Formula  Space group  System  Theory  Remark  Result
aqueous B(OH)F-OSi(OH)₃ + H2O reaction with H₃PO₄ assistance (B-O cleavage, borosilicate glass cluster model)  -  3 additional explicit water molecules, 1 M etchant, associative mechanism  PBE0-D3(BJ)/SMD//B3LYP-D4  this method missed its lab check; in ωB97M-V/SMD it lies below a neighboring minimum, so is no barrier from that side  Gibbs energy ΔG of transition state 2 (transfer of hydrogen) relative to the infinitely separated reactants at 25 °C 1.4 kJ/mol
decomposition of surface-bound cyclo[C(CH(CH₂)(CH₃))CHCHC(CH₃)CHCH] to adsorbed cyclo[C(C(CH₂)(CH₃))CHCHC(CH₃)CHCH] and adsorbed H over Ru(101̄5)  -  -  harmonic transition-state theory on rev-vdW-DF2  this method missed its lab check on barriers  base-10 logarithm of the forward reaction rate constant in s⁻¹ at 200 °C 10.4; base-10 logarithm of the forward reaction rate constant in s⁻¹ at 300 °C 10.8; base-10 logarithm of the forward reaction rate constant in s⁻¹ at 400 °C 11.1; log10 of the reverse reaction rate per site in s⁻¹ at unit coverages and 300 °C 4.0
gas-phase ion-pair formation e⁻ + AlH2(vinyl) → AlH(vinyl)⁺ + H⁻ + e⁻  -  -  PBE0-D3(BJ)//ωB97X-D3(BJ)  not checked against measurements  thermochemical threshold at 0 K 9.55 eV
(001)-oriented freestanding β-Ga₂O₃ (C2/m) film 6 cation layers thick  -  indexed using lattice parameters 12.2, 3.0 and 5.8 Å, 2×1 simulation cell, 2 H₂O per 37 Å² added to each of the two surfaces  r2SCAN+rVV10  this method missed its lab check  E_surf (mean of both faces, relative to the crystal and free H2O at 0 K) -0.11 J/m²; binding energy per adsorbed H₂O relative to the pristine film (negative for favorable binding) -2.304 eV
amorphous SiO₂ surface bearing 4.1 OH groups per nm²  -  reaction C8H11O3Si* + H* → C8H12O3Si at a full inhibitor layer of trimethoxy(phenyl)silane (bound by SiPh(OMe)3 + H* → SiC8H11O2* + CH4O; 2.1 per nm²), 1.45 nm² of surface per supercell  transition-state theory on r2SCAN+rVV10  this method missed its lab check on layers' densities and losses; one patch of a glass that a learned potential made; the reference surface relaxed to a lower form; the slab has a lower form; with estimated vibrations  log10 of the forward pre-exponential factor (in s⁻¹) at 250 °C 12.5; log10 of the first-order rate constant of the forward reaction in s⁻¹ at 250 °C -4.3
gaseous PF3  -  name: phosphorus trifluoride  PBE0-D3(BJ)//ωB97X-D3(BJ)  not checked against measurements; the ion is at best metastable  adiabatic electron affinity Eea -0.21 eV; vertical photodetachment energy of the anion 2.51 eV
gaseous MoOCl2  -  name: dichlorooxomolybdenum  ωB97M-V//ωB97X-D3(BJ)  -  Mo 4d character of the excess-electron orbital in the relaxed anion 74 %; Mo 5s character of the excess-electron orbital in the relaxed anion 20 %; RMS radius of the excess-electron orbital in the relaxed anion 1.5 angstrom
solid Ga2(C12H18N2O2)(Me)4 (C12H18N2O2 has SMILES CC([O-])=CC(C)=NCCN=C(C)C=C(C)[O-])  -  molecular crystal, space group P-1, 1 formula unit per primitive cell, hypothetical packing copied from the Al analogue  r2SCAN-D4//rev-vdW-DF2  the same calculation in rev-vdW-DF2 missed its lab check on differences between like compounds  static sublimation energy without vibrational contributions 145.9 kJ/mol; heat of sublimation at 298 K 140.4 kJ/mol; D4 contribution to ΔE_sub (static) 88.8 kJ/mol
gas-phase dissociative ionization e⁻ + AlMe2I → AlMeI⁺ + CH3 + 2 e⁻  -  -  r2SCAN-D4//ωB97X-D3(BJ)  not checked against measurements  thermochemical threshold at 0 K 10.01 eV
reaction TiCp(NH)* → Ti(Cp)* + NH* on N/Ti-terminated TiN(100)  -  -  harmonic transition-state theory on optB88-vdW//rev-vdW-DF2  the same calculation in rev-vdW-DF2 missed its lab check on barriers; the saddle has no imaginary mode on a rigid slab  base-10 logarithm of the forward reaction rate constant in s⁻¹ at 200 °C -12.7; base-10 logarithm of the forward reaction rate constant in s⁻¹ at 300 °C -8.2; base-10 logarithm of the forward reaction rate constant in s⁻¹ at 400 °C -5.1; log10 of the reverse reaction rate per site in s⁻¹ at unit coverages and 300 °C 10.3
gaseous Ni(PMe3)  -  name: (trimethylphosphine)nickel  PBE0-D3(BJ)//ωB97X-D3(BJ)  not checked against measurements; an electronic state is unsure  vertical detachment energy of the anion (weakly bound fragments) 1.21 eV
superlattice of alternating (111) layers of rock-salt MgO and BeO  -  1 and 1 cation planes in turn, stress-free, space group R32  DD-PBE0 on r2SCAN+rVV10 geometries  not checked against measurements; the rock-salt cell is probably only metastable; the structure is a saddle, not a minimum  computed band-gap energy 8.51 eV
non-crystalline In–Ga–Zn oxide with [In]:[Ga]:[Zn] = 1:3:2  -  In atom (bonded to 6 O at 2.12 to 2.25 Å), quenched structure 3, no defects  r2SCAN with semicore states  such values missed their lab check, which had only other elements; a learned potential made the glass  ¹¹⁵In quadrupole coupling C_Q (eQV_zz/h) 128 MHz
C  Fd-3m  Hf on C's site, net spin 1 μB at charge +1 and 0 μB at charge 0  r2SCAN  the carrier changes its orbital on the way; such barriers missed their lab check, and real ones can be far lower  non-radiative hole-capture barrier by Marcus theory, starting from charge state 0 0.01 eV
Al_6 on clean Ta-terminated θ-TaN(0001)  -  no chemical reaction with the support  PBEsol  the same calculation in r2SCAN+rVV10 missed its lab check  energy of the heaped or upright form less the flat-lying form 1.78 eV
gas-phase dissociative ionization e⁻ + GeH2(SMe2) → GeH2 + Me2S⁺ + 2 e⁻  -  -  r2SCAN-D4//ωB97X-D3(BJ)  not checked against measurements  thermochemical threshold at 0 K 9.54 eV
non-crystalline In–Ga–Zn oxide with [In]:[Ga]:[Zn] = 1:2:1  -  Ga atom (bonded to 5 O; 3.75 Å from the defect) at an O vacancy holding one H (charge -1; as H on metal; the missing O was bonded to 1 In, 1 Ga and 1 Zn; nearest metals Ga at 1.7 Å, In at 2.1 Å, Zn at 2.5 Å, Ga at 2.9 Å and Ga at 3.1 Å)  r2SCAN  not checked against measurements; a learned potential made the glass; it may ionize in a larger cell; metals trap two of the electrons, and in HSE06 such forms are almost never as stable as charge +1; without the cell's charged background, about 0.2 eV higher per unit of positive charge; with the core hole its sign may differ  initial-state Ga 1s core-level shift (CLS) from the mean Ga binding energy in the defect-free film -0.20 eV; initial-state ΔBE(Ga 1s) vs. the same atom without the defect 0.09 eV
monoclinic HfO₂(001) with a bridging hydroxyl coverage of 7.6 OH/nm²  -  reaction O-H* + Ti(OiPr)4 → O-Ti(OiPr)3* + iPrOH (first ligand exchange), slab model with a 1.06 nm² lateral cell  transition-state theory on HSE06-D3(BJ)//r2SCAN+rVV10  r2SCAN+rVV10 missed its lab check on barriers; a lower path may exist; crowded by its periodic images  log10 k_ads→TS (k in s⁻¹) at 100 °C 7.9; log10 k_ads→TS (k in s⁻¹) at 200 °C 9.0; log10 k_ads→TS (k in s⁻¹) at 300 °C 9.7; log10 k_ads→TS (k in s⁻¹) at 400 °C 10.1
4H-SiC  -  Zn(Si), 4H polytype, Si(h) site, q = -2, no phonon-carrier scattering, defect concentration 1×10²⁰ cm⁻³, directionally averaged  PBEsol (partly with r2SCAN force constants) + T-matrix and Boltzmann transport  the same calculation in r2SCAN missed its lab check on dopants that give free carriers; from a small supercell, whose images affect the defect strongly  κL (300 K, defect mass perturbation only) 240 W/(m·K)
a-SiCN:H with 39 at.% H (modeled as Si₃₆N₂₂C₂₈H₅₄)  -  reaction Si-C + CH3OH → Si-OCH3 + H-C of one molecule with one Si-C bond, one reaction site picked for a low-lying product, bond length 1.89 Å, first shell of the attacked Si: 1 H, 1 N and 2 C, of the leaving C: 1 H and 3 Si at 90°, 110° and 146° to the bond  PBE0-D3(BJ) on r2SCAN+rVV10 geometries  the glass is a bond-switching model  computed Γ-point band gap of the cell before the molecule is introduced 5.49 eV; computed supercell band gap at Γ with the unreacted molecule nearby 5.58 eV; computed zone-centre energy gap of the cell at the reaction's saddle point 5.63 eV; computed Eg(Γ) of the product cell 5.57 eV
gaseous TeH(NEtMe)  -  name: (ethylmethylamido)hydridotellurium  binary-encounter-Bethe (BEB) theory on Hartree-Fock orbitals with an ωB97M-V threshold  not checked against measurements  total electron ionization cross section at 70 eV 15.6 Å²; total electron ionization cross section at 100 eV 14.9 Å²; total electron ionization cross section at 200 eV 11.5 Å²; total electron ionization cross section at 500 eV 6.60 Å²; total electron ionization cross section at 1000 eV 3.97 Å²
Mo(110) with 3.6 Cl per nm² on its terrace  -  etch step *MoCl + *Cl → MoCl2(g) (the Mo is an adatom, and takes Cl from the terrace), 1.12 nm² cell  RPBE//r2SCAN+rVV10  not checked against measurements; a lower path may exist; the open-shell product is less sure  overall barrier height with desorption, max(Ej − Ei) for state j after state i 4.22 eV
a CuInP2S6-type monolayer of CuInP2S6  -  at +1% biaxial strain, in a form with the mobile ion in the middle plane, moved towards the phosphorus, on the polar form's lattice  PBEsol  not checked against measurements  energy difference from the polar phase 249.33 meV per 10-atom cell
reaction InBr₃(C₂H₄)(g) + e⁻ → InBr₃⁻(g) + C₂H₄(g)  -  -  PBE0-D3(BJ)//ωB97X-D3(BJ)  not checked against measurements  thermochemical threshold at 0 K -1.92 eV
gas-phase ion-pair formation e⁻ + Al(acac) → Al⁺ + acac⁻ + e⁻  -  acac: acetylacetonato  ωB97M-V//ωB97X-D3(BJ)  not checked against measurements  thermochemical threshold at 0 K 8.16 eV
fully strained Al₀.₂₅Ga₀.₇₅N epilayer on GaN(0001)  -  N atom (bonded to 3 Ga at 1.99 Å and 2 Al at 2.02 to 2.29 Å; 5.0 Å from the defect's centre; 4.0 Å into the Al0.25Ga0.75N from the interface at the N face (000-1) of GaN) at an N vacancy (charge +3; 0.9 Å into the GaN from the interface at the N face (000-1) of GaN) in a stack  HSE06  one small model of the interface; the alloy is an ordered stand-in  IAO atomic charge of nitrogen in the electronic ground state -0.92 e
aqueous conversion of [Ru(C6H4O2)(H2O)4]⁺ (octahedral, doublet, ligand bound by 2 phenolic O) to [Ru(C6H5O2)(OH)(H2O)4]⁺ (octahedral, doublet, ligand bound by 1 phenolic O, protonated at phenolic O)  -  balanced by liquid water; ligand, in any protonation state: catecholate  r2SCAN-D4/SMD//B3LYP-D4 with no outer waters  not checked against measurements  standard Gibbs free energy change at 25 °C 37.2 kJ/mol
amorphous InGaZnO4 of low density (5.24 g/cm³)  -  O atom (bonded to 1 In and 2 Ga at 1.86 to 2.17 Å), defect-free, quenched sample 3  r2SCAN  such values missed their lab check; a learned potential made the glass  C_Q(¹⁷O) 2.93 MHz; EFG asymmetry parameter η 0.42
InPtLa  P6̄2m  r2SCAN lattice parameters and atomic positions  HSE06 + Boltzmann transport with a constant mean free path  the same calculation in r2SCAN missed its lab check  low-field Hall coefficient R0 for H ∥ a at T = 295 K 0.443 ×10⁻¹⁰ m³/C; 295 K low-field ordinary Hall coefficient (B along c, electrons negative, holes positive) 6.88 ×10⁻¹⁰ m³/C; directionally averaged low-field Hall coefficient R0 at T = 295 K 2.59 ×10⁻¹⁰ m³/C
a fault with a vector of about [0.32 -0.5 0.18], which began as the Al-rich antiphase boundary on (1 0 1) with displacement vector 1/2[1 -1 0] in L12 Al3Sc  -  -  PBEsol  not checked against measurements; it slid to another displacement vector as it relaxed  antiphase boundary (APB) energy in equilibrium with elemental Al 0.425 J/m²
reaction of adsorbed H₂O with adsorbed O to give 2 adsorbed OH on Ir(111)  -  -  rev-vdW-DF2  this method missed its lab check; the top lies below the separated reactants or products  activation energy Ea (reference: reactants adsorbed separately) 0.28 eV
wurtzite-structure GaN containing 4.17 at.% strontium and 4.17 at.% zirconium relative to total cations  -  fully relaxed, single Ga₄₄Sr₂Zr₂N₄₈ SQS  PBEsol  not checked against measurements  electromechanical coupling coefficient k_t² 2.5 %